First-principles data

Within DFT (r2SCAN), a free-standing [001] nanowire (d = 0.59 nm) of orthorhombic IrSi in Pnma, No. 62 (12-atom Ir₆Si₆ repeat unit, axial transport at 300 K, atomic-sphere projection) (remark: partly reconstructed from the ideal cut; magnetic here, unlike the bulk, perhaps spuriously; its moments gain little, and may vanish with more k-points) is found to have a relative contribution of under-coordinated atoms to the ballistic conductance of 99.0 %. A free-standing 0.8 nm thick (111) film of Co in Fm-3m (4 atomic layers, 300 K, current along [10-1], by projection on atomic spheres) was studied in DFT (PBEsol) (remark: a lower magnetic state may have been missed), where its proportion of the total ballistic conductance G_bal in atomic plane 1, counting from the top equals 26.4 % and its proportion of the total ballistic conductance G_bal in atomic plane 2, counting from the top equals 23.6 %. A free-standing [111] nanowire (d = 0.96 nm) of cubic RuAl in Pm3̄m, No. 221 (28-atom Al₁₄Ru₁₄ repeat unit, axial transport at 300 K, atomic-sphere projection) was studied in DFT (r2SCAN) (remark: magnetic here, unlike the bulk, perhaps spuriously; functionals differ widely on its moments), where its relative contribution of under-coordinated atoms to the ballistic conductance equals 81.0 %. Within DFT (r2SCAN), a free-standing 1.09 nm diameter [110] nanowire of Nb in Im-3m (24 atoms per repeat, 300 K, current along the wire, by projection on atomic spheres) (remark: magnetic here, unlike the bulk, perhaps spuriously; functionals differ widely on its moments; the k-mesh may miscount a channel) is found to have a relative contribution of under-coordinated atoms to the ballistic conductance of 81.0 %.